Simulation summary

rhombohedral perovskite BiAlO$_{3}$, Ge atom occupying an Al lattice site, 1 of 8 replaced | r2SCAN | lattice parameter along the a axis 5.384 Å | c-axis length 13.38 Å | average bond length at the dopant site (6 nearest neighbors) 1.903 Å | change in cell volume per atom 0.576 %
Ba2AlTaO6 (R-3m), Zn substituting for Al (site 1 of 2), 1 in 4 | r2SCAN | lattice parameter along the a axis 5.797 Å | c-axis length 28.46 Å | average bond length at the dopant site (6 nearest neighbors) 2.087 Å | change in cell volume per atom 2.638 %
Ca3YHf2As6 (C2/m) | r2SCAN | lattice parameter along the a axis 6.941 Å | b-axis lattice constant 12.04 Å | c-axis length 7.198 Å | calculated density 5.926 g/cm^3 | ⟨d$_{NN}$⟩ 2.795 Å | conventional unit-cell parameter β 108.9 °
Zr$_{3}$Fe$_{2}$Rh (No. 123) | r2SCAN | lattice parameter along the a axis 3.219 Å | c-axis length 9.736 Å | calculated density 8.036 g/cm^3 | ⟨d$_{NN}$⟩ 2.765 Å | minimum atomic pair distance r$_{min}$ 2.734 Å
Sr$_{2}$NiTaO$_{6}$ (No. 87), La atom occupying a Sr lattice site, 1 of 8 replaced | r2SCAN | lattice parameter along the a axis 5.464 Å | c-axis length 8.112 Å | average bond length at the dopant site (12 nearest neighbors) 2.736 Å | change in cell volume per atom 1.013 %
Ga$_{2}$Al$_{2}$BAs$_{5}$ (No. 160) | r2SCAN | lattice parameter along the a axis 3.900 Å | c-axis length 47.95 Å
V$_{4}$PS$_{8}$ (No. 216), In atom occupying a vanadium lattice site, 1 of 8 replaced | PBEsol | lattice parameter along the a axis 9.658 Å | average bond length at the dopant site (9 nearest neighbors) 2.843 Å | change in cell volume per atom 6.597 %
La$_{4}$Bi$_{3}$Te (No. 139) | r2SCAN | lattice parameter along the a axis 6.618 Å | c-axis length 13.24 Å
Mg$_{3}$BN$_{3}$ (No. 194), Mo atom occupying a Mg lattice site (4-fold site), 1 of 24 replaced | HSE06 | lattice parameter along the a axis 3.535 Å | c-axis length 15.90 Å | average bond length at the dopant site (4 nearest neighbors) 2.049 Å | change in cell volume per atom -0.675 %
LaYIrGa (No. 38) | r2SCAN | lattice parameter along the a axis 4.390 Å | b-axis lattice constant 4.292 Å | c-axis length 10.29 Å | calculated density 8.387 g/cm^3 | ⟨d$_{NN}$⟩ 2.745 Å | minimum atomic pair distance r$_{min}$ 2.604 Å
HfNi2Si2 (I4/mmm), Pt substituting for Ni, 1 in 10 | r2SCAN | lattice parameter along the a axis 3.744 Å | c-axis length 9.678 Å | average bond length at the dopant site (4 nearest neighbors) 2.361 Å | change in cell volume per atom 1.970 %
IrAl$_{6}$Si$_{2}$ (No. 189) | r2SCAN | lattice parameter along the a axis 6.656 Å | c-axis length 3.744 Å | calculated density 4.743 g/cm^3 | ⟨d$_{NN}$⟩ 2.529 Å | minimum atomic pair distance r$_{min}$ 2.515 Å
ordered Hf$_{0.5}$Ti$_{0.5}$Ni (No. 166) | r2SCAN | lattice parameter along the a axis 4.162 Å | c-axis length 11.99 Å | calculated density 9.515 g/cm^3 | ⟨d$_{NN}$⟩ 2.511 Å | minimum atomic pair distance r$_{min}$ 2.479 Å
CuMn2S4 (I41/amd), Ge substituting for Mn, 1 in 8 | r2SCAN | lattice parameter along the a axis 7.011 Å | c-axis length 9.894 Å | average bond length at the dopant site (6 nearest neighbors) 2.434 Å | change in cell volume per atom 0.412 %
LT-TiPtGe, Ru atom occupying a Ge lattice site, 1 of 8 replaced | r2SCAN | lattice parameter along the a axis 5.963 Å | average bond length at the dopant site (4 nearest neighbors) 2.623 Å | change in cell volume per atom 0.665 %
LiNbO3-type ZnSnO$_{3}$ (No. 161), Pd atom occupying a Sn lattice site, 1 of 8 replaced | r2SCAN | lattice parameter along the a axis 5.258 Å | c-axis length 13.96 Å | average bond length at the dopant site (6 nearest neighbors) 2.028 Å | change in cell volume per atom -0.860 %
Co$_{2}$Pt$_{2}$Ni$_{3}$ (No. 8) | PBEsol | lattice parameter along the a axis 4.510 Å | b-axis lattice constant 2.600 Å | c-axis length 14.47 Å | calculated density 13.46 g/cm^3 | ⟨d$_{NN}$⟩ 2.503 Å | mean interatomic distance between nickel and its 12 nearest neighbouring atoms 2.569 Å
Sc$_{2}$CoAl$_{4}$Ge$_{2}$ (No. 139) | r2SCAN | lattice parameter along the a axis 4.013 Å | c-axis length 18.77 Å | calculated density 4.416 g/cm^3 | ⟨d$_{NN}$⟩ 2.546 Å | minimum atomic pair distance r$_{min}$ 2.382 Å
Cr$_{9}$Li$_{2}$Si$_{16}$ (No. 5), pair in the middle configuration | r2SCAN | lattice parameter along the a axis 13.26 Å | b-axis lattice constant 7.638 Å | c-axis length 7.665 Å | minimum Li–Li separation 3.066 Å
Ca$_{3}$Cu$_{8}$Ga$_{3}$ (No. 2) | r2SCAN | lattice parameter along the a axis 4.202 Å | b-axis lattice constant 7.797 Å | c-axis length 7.995 Å
Y$_{4}$Ir$_{3}$Au (No. 123), Ta atom occupying an Y lattice site (13-fold site), 25% Ta-doped | r2SCAN | lattice parameter along the a axis 3.340 Å | c-axis length 14.28 Å | average bond length at the dopant site (13 nearest neighbors) 3.001 Å | change in cell volume per atom -3.885 %
Bi$_{3}$Te$_{2}$S (No. 164), Ta atom occupying a Bi lattice site (next to 3 Bi), 1 of 18 replaced | rVV10 | lattice parameter along the a axis 4.363 Å | c-axis length 23.76 Å | average bond length at the dopant site (3 nearest neighbors) 2.894 Å | change in cell volume per atom -2.077 %
AgCuFe$_{2}$O$_{4}$ (No. 187), Cd atom occupying an Ag lattice site, 1 of 4 replaced | r2SCAN | lattice parameter along the a axis 3.026 Å | c-axis length 12.00 Å | average bond length at the dopant site (2 nearest neighbors) 2.107 Å | change in cell volume per atom 0.183 %
ordered In$_{0.5}$Ga$_{0.5}$P$_{0.375}$As$_{0.625}$ (No. 156) | r2SCAN | lattice parameter along the a axis 4.092 Å | c-axis length 27.12 Å